[r2SCAN+rVV10] amorphous TiO2, reaction Ti-O + HF → Ti-F + H-O of one molecule with one Ti-O bond, at one 1.79 Å bond picked for a low product, with the attacked Ti bonded to 5 O, and the leaving O to 2 Ti at an angle of 138° to the bond (remark: a learned potential made the glass; other bonds change too): zero-point correction to the energy of the molecule beside the bond before it reacts (relative to the free gas and the empty glass) = 0.07 eV
[transition-state theory on ωB97M-V//r2SCAN+rVV10] fluorinated bixbyite In2O3(111) with 3.4 F/nm², ligand transfer F* + HI → I* + HF, which hands I to a top In atom (originally bonded to 3 O and 3 F), 1.78 nm² cell (remark: r2SCAN+rVV10 missed its lab check on barriers): log10 of the rate of crossing the barrier in s⁻¹ (from the gas at 1 Torr, per free site, 150 °C) = -2.7, log10 of the rate of crossing the barrier in s⁻¹ (from the gas at 1 Torr, per free site, 250 °C) = -1.7, log10 of the rate of crossing the barrier in s⁻¹ (from the gas at 1 Torr, per free site, 350 °C) = -1.0, log10 of the rate constant of crossing the barrier in s⁻¹ (from the adsorbed state, 150 °C) = 4.1, log10 of the rate constant of crossing the barrier in s⁻¹ (from the adsorbed state, 250 °C) = 5.6, log10 of the rate constant of crossing the barrier in s⁻¹ (from the adsorbed state, 350 °C) = 6.6
[transition-state theory on HSE06-D3(BJ)//r2SCAN+rVV10] wurtzite CoO(0001) with 5.7 bridging OH per nm² (a model of native cobalt oxide), MoCl5 adsorbed on a full inhibitor layer of butanethiol (bound by BuSH + OH* → C4H9S* + H2O; 5.7 per nm²), less one molecule per cell,, 1.40 nm² cell, gas at 10 Pa (remark: not checked against measurements; it binds more strongly between the inhibitors; its electronic state is in doubt; rates may be too high at low temperature; the adsorbed precursor has a lower state, perhaps behind a barrier; the adsorbed precursor is ionized, so this holds only at about one per cell; with estimated vibrations): log10 of the equilibrium fractional coverage by the intact molecule, ignoring reactions (400 °C) = -9.9
[rev-vdW-DF2] incoming H atom adsorbed on Mo(321) with 7.2 C per nm² already on the surface, 1.11 nm² cell (remark: this method missed its lab check on clean surfaces; the surface itself rearranges): formation energy (against H2(g)) = -0.62 eV, change in adsorption energy from the clean surface (positive if weaker) = 0.15 eV
[a mean-field microkinetic model on rev-vdW-DF2 (worse than guessing on published processes)] thermal ALD of RuSi on Ru/Si-terminated CsCl-type RuSi(110) from Ru(Me-amd)2(CO)2, then SiHCl3, then H2, doses: 10 Pa for 2 s then 100 Pa for 10 s then 100 Pa for 10 s, with 5 s purges, Me-amd: N,N'-dimethylacetamidinate (remark: this model missed its lab check; growth from the precursor alone may be false; the model has no sink for the precursor's carbon, so any that stays limits growth; some by-products' volatility is assumed; saturation is unsure, as dense layers rebuild the surface; self-limited growth, off the film's composition, with solid Si3N4 favoured; the amount may depend on the film's assumed reach): net Ru growth per cycle (300 °C) = 0.72 atoms/nm², net Si growth per cycle (300 °C) = 1.1 atoms/nm²
[transition-state theory on r2SCAN+rVV10 (no better than guessing on published processes)] clean W(110) vs. amorphous SiO2 with 4.1 OH/nm², initial uptake of isopropoxodimethylaluminium after the inhibitor bis(dimethylamino)dimethylsilane (100 Pa; a layer with a one-molecule gap in each cell wherever it stays), precursor at 10 Pa (remark: this method missed its lab check on sticking probabilities; first steps on ideal surfaces, not a film's selectivity; one patch of a glass that a learned potential made; the reference surface relaxed to a lower form; the slab has a lower form; this approach missed its lab check on selectivity; uptake on SiO2 may be too high; uptake on W(110) may be too high): log10 of the uptake rate on W(110) over that on SiO2 (150 °C) = 0.1, log10 of the uptake rate on W(110) over that on SiO2 (250 °C) = 0.3, log10 of the uptake rate on W(110) over that on SiO2 (350 °C) = 0.7
[CCSD(T)//ωB97X-D3(BJ)] gas-phase ion-pair formation e⁻ + GeH3(iBu) → GeH2(iBu)⁺ + H⁻ + e⁻ (remark: not checked against measurements): thermochemical threshold energy at 0 K = 9.81 eV
[r2SCAN+rVV10] Si27C18O45H54 model of porous organosilicate glass (SiCOH) with two methyls for every three silicon atoms, one Cl2 molecule, at one cell's lowest site, centred 2.83 Å from the nearest atom of the undisturbed glass, closest contact Cl to O 2.86 Å (remark: not checked against measurements; the glass is a bond-switching model; for the intact gas, which may also react with the glass): solution energy (from the free gas, negative if bound) = -0.43 eV, zero-point correction to the solution energy = 0.02 eV
[r2SCAN] oxygen impurity at the CSL Σ5 (210)[001] symmetric tilt boundary in fcc iridium, substituting for Ir 1.1 Å from the boundary plane, one solute atom per 0.83 nm² (remark: this method missed its lab check; the solute relaxes over 1 Å off that site): segregation energy from a substitutional site in bulk Ir (negative if bound) = -1.09 eV
[ωB97M-V//ωB97X-D3(BJ)] gas-phase dissociative ionization e⁻ + GeCl3(OiPr) → GeCl3⁺ + OiPr + 2 e⁻ (remark: not checked against measurements): thermochemical threshold energy at 0 K = 12.17 eV
[r2SCAN with spin–orbit coupling + Boltzmann transport with a constant mean free path] Hf2CoP (#11), r2SCAN structure, axes b < a < c (remark: the same calculation in r2SCAN missed its lab check): apparent carrier density from the size of the mean Hall coefficient at 295 K = 15.2 ×10²² cm⁻³, Hall mobility at 295 K per nm of mean free path = 0.268 cm²/(V s)
[r2SCAN+rVV10] Nb2O5 glass, reaction Nb-O + H2O → Nb-OH + H-O of one molecule with one Nb-O bond, at one 1.86 Å bond picked for a low transition state and for a low product, with the attacked Nb bonded to 5 O, and the leaving O to 2 Nb at an angle of 110° to the bond, before the molecule comes (remark: a learned potential made the glass): Bader charge of the attacked Nb = 2.80 e, Bader charge of the leaving O = -1.09 e
[CCSD(T)//ωB97X-D3(BJ)] gas-phase dissociative ionization e⁻ + GeH3(NEtMe) → GeH2(NEtMe) + H⁺ + 2 e⁻ (remark: not checked against measurements): thermochemical threshold energy at 0 K = 17.00 eV
[LDA] wurtzite AlN with B on 8.33% of the cation sites, (0001) film at +3% biaxial strain, one quasi-random Al44B4N48 cell (remark: not checked against measurements): static permittivity perpendicular to c (at fixed strain) = 9.10, static permittivity along c (at fixed strain) = 10.59
[a mean-field microkinetic model on optB88-vdW//rev-vdW-DF2 (worse than guessing on published processes)] two-step Ru(C6H6)(1,3-CHD) → H2O dosing sequence for thermal atomic layer deposition of Ru on the (0001) face of Ru, doses: 10 Pa for 2 s then 100 Pa for 10 s, with 5 s purges, chd: 1,3-cyclohexadiene (remark: this model missed its lab check; the model has no sink for the precursor's carbon, so any that stays limits growth; no sign that the precursor is stable; near this end, growth that counts as self-limited may still rise with the dose): highest temperature of the ALD window (scanned from 50 to 400 °C) = 400 °C
[PBEsol] wurtzite GaN with B on 8.33% of the cation sites, (0001) film at +1% biaxial strain, one quasi-random Ga44B4N48 cell (remark: not checked against measurements): lattice constant a = 3.161 Å, lattice constant c = 5.077 Å